1. cubic NiCu₇ [Fm3̄m]: EAM (force field) (remark: without LO-TO splitting) highest zone-center phonon frequency 287 cm⁻¹